Simulation summary

tetragonal ordered Rb₀.₅K₁.₅O (space group No. 115) by r2SCAN meta-GGA (remark: without LO-TO splitting) → highest Γ-point phonon frequency 306 cm⁻¹
tetragonal Mg₄S₂SeTe (space group No. 121) by SevenNet-l3i5 (machine-learned potential) (remark: without LO-TO splitting) → highest Γ-point phonon frequency 308 cm⁻¹
HfTa2W3C6 (space group P4mm) by PET-MAD-S 1.6 (machine-learned potential) (remark: without LO-TO splitting) → highest Γ-point phonon frequency 661 cm⁻¹
orthorhombic MoTi₂ (space group No. 63) by EAM (force field) (remark: doubtful: it relaxed to a cell whose proportions differ from the given one's by over 8%; without LO-TO splitting) → highest Γ-point phonon frequency 318 cm⁻¹
rhombohedral CaLuSSe (space group No. 160) by HSE06 hybrid DFT (remark: without LO-TO splitting) → highest Γ-point phonon frequency 280 cm⁻¹
orthorhombic AlIn₂N₄Sc (space group No. 65) by MACE-MPA-0 (machine-learned potential) (remark: without LO-TO splitting) → highest Γ-point phonon frequency 595 cm⁻¹
monoclinic Ag₂CO₃ (space group No. 11) by HSE06 hybrid DFT (remark: without LO-TO splitting) → highest Γ-point phonon frequency 1561 cm⁻¹
tetragonal AgCd₂InS₄ (space group No. 121), -1.5% (001) biaxial strain by GGA-PBEsol (remark: without LO-TO splitting) → highest Γ-point phonon frequency 311 cm⁻¹
cubic Ca₆Se₈Zr (space group No. 225), at 4 GPa by GGA-PBEsol (remark: without LO-TO splitting) → highest Γ-point phonon frequency 283 cm⁻¹
tetragonal AsCa₄OSb (space group No. 107), +0.8% (100) biaxial strain by MACE-MPA-0 (machine-learned potential) (remark: without LO-TO splitting) → highest Γ-point phonon frequency 358 cm⁻¹
orthorhombic GaLiSn (space group No. 69) by GGA-PBEsol (remark: without LO-TO splitting) → highest Γ-point phonon frequency 470 cm⁻¹
Rh2PdZn3 (space group P4/mmm), at 12 GPa by PET-OMAD-S (machine-learned potential) (remark: without LO-TO splitting) → highest Γ-point phonon frequency 257 cm⁻¹
Sr2CaPbTe4 (space group P2/m), +1.5% uniaxial strain along [001], other dimensions held by HSE06 hybrid DFT (remark: without LO-TO splitting) → highest Γ-point phonon frequency 172 cm⁻¹
cubic AgAuNi₂ (space group No. 225) by GGA-PBEsol (remark: without LO-TO splitting) → highest Γ-point phonon frequency 218 cm⁻¹
tetragonal B₂InN₄Sc (space group No. 121) by r2SCAN meta-GGA (remark: without LO-TO splitting) → highest Γ-point phonon frequency 865 cm⁻¹
YNi4In (space group F-43m) by HSE06 hybrid DFT (remark: without LO-TO splitting) → highest Γ-point phonon frequency 296 cm⁻¹
tetragonal CuPtTi (space group No. 129) by MACE-MPA-0 (machine-learned potential) (remark: without LO-TO splitting) → highest Γ-point phonon frequency 256 cm⁻¹
tetragonal AcN₄VZn₂ (space group No. 121), uniaxially strained by +2% along [001], zero transverse strain by GGA-PBEsol (remark: without LO-TO splitting) → highest Γ-point phonon frequency 771 cm⁻¹
orthorhombic Ag₂GaSnSr (space group No. 44) by PET-MAD-S 1.6 (machine-learned potential) (remark: without LO-TO splitting) → highest Γ-point phonon frequency 199 cm⁻¹
rhombohedral MnTa₂V₃ (space group No. 166) by r2SCAN meta-GGA (remark: without LO-TO splitting) → highest Γ-point phonon frequency 421 cm⁻¹
rhombohedral GeLa₂MgO₆ (space group No. 148), at 5 GPa by PET-OMAD-S (machine-learned potential) (remark: without LO-TO splitting) → highest Γ-point phonon frequency 720 cm⁻¹
cubic CsRbS (space group No. 216) by DFT-LDA (remark: without LO-TO splitting) → highest Γ-point phonon frequency 170 cm⁻¹
tetragonal MoNbPd (space group No. 129), -2% (001) biaxial strain by r2SCAN meta-GGA (remark: without LO-TO splitting) → highest Γ-point phonon frequency 278 cm⁻¹
monoclinic CdFO₂Sb (space group No. 11) by r2SCAN+rVV10 (remark: without LO-TO splitting) → highest Γ-point phonon frequency 683 cm⁻¹